First-principles data

At the DFT-r2SCAN level, cubic Ga₃Y (Pm3̄m) shows a density of states N(E) averaged over approximately E_F ± 0.2 eV of 0.389 states/eV per atom and a ⟨v_F⟩ of 7.993 10⁵ m/s.